Computed values

rev-vdW-DF2 predicts that Hf2Sn2PtS10 (P-3m1) has an effective mass of electrons of 0.52 m₀.
PET-MAD-S 1.6 (machine-learned potential) predicts that triclinic Ba4AsP11 (P1, No. 1) has a bulk modulus of 39 GPa.